First-principles data

Q: What does HSE06 give for Ir3Y (space group No. 166) (cell and coordinates from the r²SCAN meta-GGA)?
A: The mean Fermi velocity is 3.70 ×10⁵ m/s.

Task: estimate the r2SCAN with spin–orbit coupling result for Rh2BaGe2 (space group No. 139) (cell and coordinates from the r²SCAN meta-GGA).
Answer: mean Fermi velocity 6.30 ×10⁵ m/s

Q: What does PBEsol give for BaCuSn2 (space group Cmcm) (r2SCAN structure, axes c < a < b)?
A: The mean Fermi velocity is 6.54 ×10⁵ m/s.

Q: What does PBEsol give for SnPtY (space group No. 62) (r²SCAN meta-GGA geometry, axes labelled c, a, b from longest to shortest)?
A: The mean Fermi velocity is 5.30 ×10⁵ m/s.

Q: What does r2SCAN give for Ga2Rh5As (space group No. 55) (structure optimized with r2SCAN, axes chosen so that b > a > c)?
A: The mean Fermi velocity is 2.50 ×10⁵ m/s.

Task: estimate the r2SCAN result for Sn2Cu2Y (space group No. 129) (cell and coordinates from the r²SCAN meta-GGA).
Answer: mean Fermi velocity 7.56 ×10⁵ m/s

Task: estimate the r2SCAN result for Zn5Sr (space group No. 62) (relaxed using the r2SCAN functional, b the shortest axis and a the longest).
Answer: mean Fermi velocity 5.73 ×10⁵ m/s

Q: What does LAK give for epsilon-Ni3N (cell and coordinates from the r²SCAN meta-GGA)?
A: The mean Fermi velocity is 2.79 ×10⁵ m/s.